First-principles data

KNbSe2 [Cm] by r2SCAN+rVV10 → net magnetic moment 0.00 μB/atom
Cu3SF [P-1] by r2SCAN+rVV10 (remark: the magnetic order is undecided) → net magnetic moment 0.08 μB/atom
MoAgSi2 [No. 4] by DFT (r2SCAN) → net magnetic moment 0.00 μB/atom
Er2RhSi2 [C2/m] by DFT (r2SCAN) (remark: 4f moments left out) → net magnetic moment 0.00 μB/atom
PdAgGa2 [No. 11] by DFT (r2SCAN) → net magnetic moment 0.00 μB/atom
Be13Si3B6C2 [No. 115] by DFT (r2SCAN) → net magnetic moment 0.00 μB/atom
Mn5FeIr3 [No. 63] by DFT (r2SCAN) → net magnetic moment 0.00 μB/atom
BeSi2Sb2 [No. 141] by r2SCAN+rVV10 → net magnetic moment 0.00 μB/atom
Fe8Ti3O18 [No. 12] by r2SCAN+U → net magnetic moment 0.00 μB/atom
B6As [No. 53] by DFT (r2SCAN) → net magnetic moment 0.00 μB/atom
HfTaN3 [Cmcm] by DFT (r2SCAN) → net magnetic moment 0.00 μB/atom
Hf2Zr2Mo3Mn5 [No. 187] by DFT (r2SCAN) → net magnetic moment 0.00 μB/atom
Ba3Fe2Sc2P2O5 [No. 139] by DFT (r2SCAN) → net magnetic moment 0.00 μB/atom
Ti5Mn4 [No. 162] by DFT (r2SCAN) → net magnetic moment 0.43 μB/atom
FeAu3As [No. 139] by r2SCAN+rVV10 → net magnetic moment 0.00 μB/atom
MoCu6 [No. 192] by DFT (r2SCAN) → net magnetic moment 0.00 μB/atom
MgSiO3 [P63/mmc] by DFT (r2SCAN) → net magnetic moment 0.00 μB/atom
CuFeSc2O5 [No. 187] by r2SCAN+U (remark: the magnetic order is undecided) → net magnetic moment 0.19 μB/atom
Fe2SBr2 [No. 8] by r2SCAN+rVV10 → net magnetic moment 0.00 μB/atom
CaNb2S6 [No. 2] by DFT (r2SCAN) → net magnetic moment 0.00 μB/atom
Ca2RuO5 [No. 14] by r2SCAN+rVV10 → net magnetic moment 0.25 μB/atom
MoCrAl4 [No. 47] by DFT (r2SCAN) → net magnetic moment 0.00 μB/atom
Fe2Se3 [C2/c] by DFT (r2SCAN) → net magnetic moment 0.00 μB/atom
In2Ta2O5 [No. 12] by DFT (r2SCAN) → net magnetic moment 0.00 μB/atom
spinel Y2MgS4 by DFT (r2SCAN) → net magnetic moment 0.00 μB/atom
AgNi3Fe2O4(BO3)2 [No. 14] by r2SCAN+U → net magnetic moment 0.39 μB/atom
Cu5Si2 [No. 59] by DFT (r2SCAN) → net magnetic moment 0.00 μB/atom
HBO2 [Pca21] by r2SCAN+rVV10 → net magnetic moment 0.00 μB/atom
Nb3C [P6322] by DFT (r2SCAN) → net magnetic moment 0.00 μB/atom
ZnTa2O5 [No. 38] by DFT (r2SCAN) → net magnetic moment 0.00 μB/atom
MgInAlSiS6 [P31] by DFT (r2SCAN) → net magnetic moment 0.00 μB/atom
CuNi2CrO6 [No. 2] by r2SCAN+U → net magnetic moment 0.50 μB/atom